Computed values

Q: What does GGA-PBEsol give for Hf2Si2SeS (space group P4mm)?
A: The mean atomic volume is 17.0 Å3/atom.